[r²SCAN ΔSCF on r²SCAN+rVV10 geometries] dried a-SiO₂ with strained, exposed Si atoms and 1.4 free OH groups per nm², W atom (in F5W; bonded to 5 F, and to O of the surface) of reacted WF6 (split into F5W (on O) and F (on Si)), adsorbate coverage of 0.69 per nm² (remark: its lab check passed, but had no case like this; one small patch, and a learned potential made the glass; the surface is metastable, as it has a lower form; its calibration, in a metal, may not carry over; other products may be lower; less sure, as electrons probably drifted into a level that the hole pulls down; functionals disagree widely; less sure for a transition metal in a compound): binding energy E_b of the tungsten 4f7/2 level with respect to the vacuum level of the surface without adsorbates (calibrated to one measured line) = 43.89 eV
[r²SCAN] substitutional F on the O site in amorphous Ga-Zn-O (Ga:Zn = 2:1), fluoride-type F with nearest neighbors Ga and Zn at 1.85 and 2.07 Å, defect in the +1 state (remark: a learned potential made the glass): highest harmonic vibrational frequency of the defect atoms (host fixed) = 482 cm⁻¹, atoms-in-molecules (AIM) charge on that fluorine atom = -0.79 e
[ωB97M-V/C-PCM//B3LYP-D4] oxidative attack of H₂O₂ together with NH₃ on the Si–Si bond of the silicon model cluster SiH(SiH₃)₂-SiH₃ in water, 3 additional explicit water molecules, 1 M preassociated etchant, stepwise oxidation (remark: this method missed its lab check): Gibbs free energy of the reactant complex relative to the separated reactants at 25 °C = 35.8 kJ mol⁻¹, first transition-state free energy referenced to the reactants at infinite separation (silicon–oxygen bond formation, 25 °C) = 62.1 kJ mol⁻¹, free energy ΔG_int at 25 °C of the reaction intermediate prior to bond scission relative to the free reactants = 50.6 kJ mol⁻¹, ΔG(25 °C) for separated reactants → TS2 (Si–Si and O–O cleavage with Si–O formation and H transfer) = 94.0 kJ mol⁻¹, ΔG_PC relative to isolated reactants (T = 25 °C) = -447.1 kJ mol⁻¹
[LC-ωPBE-D3(BJ)/SMD//B3LYP-D4] aqueous cleavage of the Hf-O bond of Hf(OH)3-OTi(OH)3 (a cluster model of doped or mixed HfO2) by water, neat H₂O, hydrolytic route, 3 added explicit H₂O (remark: this method missed its lab check; includes the metal's uptake of water; the metal may hold too few waters; forms with a further bridge, which can be much lower, were left out): Gibbs free energy of the reactant complex relative to the separated reactants at 25 °C = -58.1 kJ mol⁻¹, Gibbs energy of activation Δ‡G from separated reactants (hafnium–oxygen bond cleavage, T = 25 °C) = 16.4 kJ mol⁻¹, ΔG_PC relative to isolated reactants (T = 25 °C) = -25.6 kJ mol⁻¹
[HSE06 on r²SCAN geometries] a-InGaZnO₄ (cooling rate 270 K/ps), O atom (of those within 4 Å) whose 1s level changes most at an O vacancy holding one H (charge +1) (remark: such values missed their lab check; a learned potential made the glass; some sites include a lasting rearrangement of the glass): mean absolute ¹⁷O NQCC (C_Q) of 24 oxygen sites = 4.12 MHz, min abs(C_Q) of ¹⁷O over 24 sites = 0.92 MHz, 24-site maximum of the magnitude of C_Q = eQV_zz/h for O-17 = 7.10 MHz, ¹⁷O C_Q magnitude std. dev. (1σ, 24 sites) = 1.71 MHz, ¹⁷O C_Q magnitude (mean of the 3 sites with 1 Ga and 2 Zn neighbors) = 3.93 MHz, ¹⁷O C_Q magnitude (mean of the 3 sites with 2 In and 1 Ga neighbors) = 6.07 MHz
[transition-state theory on HSE06-D3(BJ)//r²SCAN+rVV10] Ge(100)-(2×1), with one OH and one H on each dimer, and every OH on the same side of the row, reaction O-H* + HfCl4 → O-HfCl3* + HCl (first ligand exchange), 1.28 nm² cell (remark: r2SCAN+rVV10 missed its lab check on barriers): log₁₀ of the first-order rate constant for reaction from the adsorbed state, in s⁻¹, at 100 °C = 2.0, log₁₀ of the first-order rate constant for reaction from the adsorbed state, in s⁻¹, at 200 °C = 4.4, log₁₀ of the first-order rate constant for reaction from the adsorbed state, in s⁻¹, at 300 °C = 5.9, log₁₀ of the first-order rate constant for reaction from the adsorbed state, in s⁻¹, at 400 °C = 6.9
[CCSD(T)//ωB97X-D3(BJ)] gas-phase ion-pair formation e⁻ + BuPO3H2 → nBu⁺ (rearranged) + PO(OH)2⁻ + e⁻, parent molecule: butylphosphonic acid (remark: not checked against measurements): thermodynamic energy threshold E_thr at 0 K = 8.67 eV
[r²SCAN+rVV10] (0001) face of beta-Si₃N₄ carrying 6.0 NH₂ sites and 6.0 NH sites per nm², band of the antisymmetric N-H stretch of NH2 bonded to Si (2 modes per cell) at the reacting site after the step N-MoF5* + NH3 → N-MoF4(NH2)* + HF (earlier: MoF6 binds at N-H and loses F as HF; one surface proton had also moved), A_cell = 1.5 nm² (remark: not checked against measurements; the product may have lower forms): I_IR per cell (E ⊥ surface) = 8.8 km/mol
[RPBE//rev-vdW-DF2] BH₂Cl(ads) → BHCl(ads) + H(ads) on the Ir(111) surface (remark: not checked against measurements): ΔE of reaction with adsorbates at infinite separation = -0.01 eV
[B3LYP-D4/C-PCM with 12 explicit outer waters] water-solvated [VOF₃(H₂O)₂] complex, octahedral, S = 0: d_avg(V–F) = 1.812 Å, mean distance from vanadium to its oxo oxygen atoms = 1.568 Å, ⟨r(V–OH2)⟩ = 2.158 Å, no. of H-bonds donated to outer H₂O = 4, hydrogen-bond number N_HB (donor: outer waters, acceptor: solute) = 4
[r²SCAN] titanium nitride [Fm-3m, cubic], migration of the silver interstitial: QTAIM (Bader) net atomic charge of Ag at the saddle point = 0.28 e, local magnetic moment on Ag in the transition state = 0.0 Bohr magnetons, relaxation volume at the saddle point = 26.9 Å^3, closest Ag-N contact in the saddle-point configuration = 1.93 Å, closest Ag-Ti contact in the saddle-point configuration = 2.20 Å
[r²SCAN+rVV10] isolated TiO₂(101) slab of 4 cation layers cleaved from bulk anatase (I41/amd), oxygen added in peroxide form, 2 O per side in a 39 Å² (2×1) cell (remark: not checked against measurements): effective coordination number (ECoN) of cation layer 1, counted from the surface (average of the two surfaces) = 6.2, effective coordination number (ECoN) of cation layer 2, counted from the surface (average of the two surfaces) = 5.9
[optB88-vdW//rev-vdW-DF2] BH₃* + F* → BH₂* + HF* on Mo(110) (7.1 F/nm² precoverage), lateral cell area: 1.12 nm² (remark: the same calculation in rev-vdW-DF2 missed its lab check on clean surfaces' barriers; the layer rearranges into a higher form than its reference, and a lower one may exist; an adsorbed state may be short-lived): reverse barrier referenced to the products adsorbed separately = 0.42 eV
[harmonic transition-state theory on r²SCAN+rVV10//rev-vdW-DF2] Sc(C₂H₅)I₂* fragmentation step giving ScI₂* + C₂H₅* on an Al₃Sc(111) slab with an Al/Sc mixed termination (remark: the same calculation in rev-vdW-DF2 missed its lab check on barriers): 200 °C forward rate constant, log10(k/s⁻¹) = 6.6, 300 °C forward rate constant, log10(k/s⁻¹) = 7.7, 400 °C forward rate constant, log10(k/s⁻¹) = 8.4, log10 of the reverse rate constant in s⁻¹ at 300 °C, per site at unit coverages = 9.5
[r²SCAN+rVV10] (001) SnF₄, ligand transfer F* + Si(CH3)4 → CH3* + SiF(CH3)3, which hands CH3 to a top Sn atom (originally bonded to 6 F), A = 1.65 nm² per surface cell: zero-point correction to the adsorption energy before reaction = 0 eV, zero-point energy correction to the reaction energy, from separated reactants to separated products = 0.01 eV
[r²SCAN on r²SCAN+rVV10 geometries] bare Cu(111), C atom (bonded to 2 O and C) of intact adsorbed EtCOOH, coverage 1.14 per nm²: Bader charge on C in the ground state = 1.58 e, final-state Bader charge of C, including the core-hole charge = 0.35 e, Bader electrons gained by the adsorbate upon core-hole creation (overestimates the charge transfer) = 0.92
[binary-encounter-Bethe (BEB) theory on Hartree-Fock orbitals with an ωB97M-V threshold] gaseous Ti(OH)4, name: tetrahydroxotitanium (remark: not checked against measurements; Hartree-Fock's electronic state may differ from DFT's): Maxwellian electron-impact ionization rate coefficient at T_e = 2 eV = 1.2e-16 m³/s, Maxwellian electron-impact ionization rate coefficient at T_e = 3 eV = 1.2e-15 m³/s, Maxwellian electron-impact ionization rate coefficient at T_e = 5 eV = 9.6e-15 m³/s, Maxwellian electron-impact ionization rate coefficient at T_e = 10 eV = 5.8e-14 m³/s
[r²SCAN+rVV10//PBE0-D3(BJ)] gas-phase reaction Si(CH3)3(OC(CH3)(CHC(CH3)(O))) → Si(CH3)3(OH) + CH3C(O)CHCCH2 (remark: the same calculation in ωB97M-V missed its lab check on main-group barriers): single-step activation enthalpy at 298 K = 292.4 kJ mol⁻¹
[B2GP-PLYP-D3(BJ)//ωB97X-D3(BJ)] dissociative attachment process e + InH₂I → I + InH₂⁻ in the gas phase (remark: not checked against measurements): thermodynamic energy threshold E_thr at 0 K = 1.78 eV
[rev-vdW-DF2] an antiparallel bilayer of SnS2 on GaSe in AbbA CbA stacking, sites lettered from the bottom, anions in capitals, strained to a common lattice (remark: not checked against measurements): valence band edge E_v relative to the vacuum above the top surface = -6.094 eV, E_CBM − E_vac (top side) = -5.529 eV
[HSE06 (partly with r²SCAN force constants) + T-matrix and Boltzmann transport] alpha-alumina [R-3c, rhombohedral], tantalum at the aluminum position (Ta_Al), q = +2, n_def = 1 × 10²⁰ cm⁻³, no scattering by free carriers (remark: the same calculation in r2SCAN missed its lab check on dopants that give free carriers; the defect's scattering is probably a little low): mode-averaged phonon-defect scattering rate at ν = 2 THz = 5.6 ns⁻¹, mode-averaged phonon-defect scattering rate at ν = 3 THz = 150 ns⁻¹, mode-averaged phonon-defect scattering rate at ν = 4 THz = 430 ns⁻¹, mode-averaged phonon-defect scattering rate at ν = 6 THz = 110 ns⁻¹, mode-averaged phonon-defect scattering rate at ν = 8 THz = 140 ns⁻¹, mode-averaged phonon-defect scattering rate at ν = 12 THz = 180 ns⁻¹
[r²SCAN] delta-Al₃Ni₂: lattice parameter along the a axis = 4.0061 Å, lattice constant c = 4.8662 Å; vs measured: a = 4.04, c = 4.9 Å (D5_13 type)
[r²SCAN on HSE06 geometries] 3C-silicon carbide [F-43m, cubic], hydrogen at an interstitial site (Hᵢ), 3C polytype, charge 0, spin 1/2, about Cs symmetry, nucleus: C with 4 Si at 1.87 to 1.89 Å, 4.42 Å from the atom with the most spin, mean of 3 alike (remark: this charge is never the stable one; the cell is far too small for this state): N↑ − N↓ in the atom's Voronoi cell = 0.008 electrons
[LAK on r²SCAN geometries] amorphous 1:1:2 indium-gallium-zinc oxide, Ga atom (bonded to 4 O at 1.82 to 1.84 Å), melt-quench model no. 5, without defects (remark: such values missed their lab check; a learned potential made the glass): C_Q (e²qQ/h) of ⁷¹Ga = -7.3 MHz